MnCoRhGa(1 0 0) surface (F$\bar{4}$3m), CoRh-terminated, with MnGa beneath; DFT-r2SCAN; E$_{vac}$ − E$_F$: 4.5 eV
Ta$_5$S$_8$(0 0 1) surface (C2/m), TaS-terminated, with S beneath; r2SCAN+rVV10; E$_{vac}$ − E$_F$: 4.6 eV